Cu3VO4 (I-42m); r2SCAN meta-GGA; ρ 5.53 g/cm³; signed distance to the hull of all other phases (positive above) 50 meV atom⁻¹; crystal binding energy relative to isolated atoms 4.81 eV/atom
CsCoBr3 (P63/mmc); r2SCAN+U; ρ 4.48 g/cm³; signed distance to the hull of all other phases (positive above) 2 meV atom⁻¹
La2SeS2 (Pnma); r2SCAN meta-GGA; ρ 5.27 g/cm³; signed distance to the hull of all other phases (positive above) 28 meV atom⁻¹; crystal binding energy relative to isolated atoms 5.70 eV/atom
YCrOSe2 (C2/m); r2SCAN meta-GGA; ρ 5.94 g/cm³; signed distance to the hull of all other phases (positive above) 36 meV atom⁻¹; crystal binding energy relative to isolated atoms 5.19 eV/atom; density of states at the Fermi level 0.04 per eV per atom
CaC2O5 (R-3c); r2SCAN meta-GGA; ρ 3.09 g/cm³; signed distance to the hull of all other phases (positive above) 414 meV atom⁻¹; crystal binding energy relative to isolated atoms 5.54 eV/atom
Ca5(O2)4Cl2 (C2); r2SCAN meta-GGA; ρ 2.87 g/cm³; signed distance to the hull of all other phases (positive above) 33 meV atom⁻¹; crystal binding energy relative to isolated atoms 4.63 eV/atom
B2 CaHg; r2SCAN meta-GGA; ρ 7.55 g/cm³; signed distance to the hull of all other phases (positive above) -86 meV atom⁻¹; crystal binding energy relative to isolated atoms 1.88 eV/atom; density of states at the Fermi level 0.54 per eV per atom
BiXeBr3 (I4132); r2SCAN meta-GGA; ρ 4.55 g/cm³; crystal binding energy relative to isolated atoms 1.93 eV/atom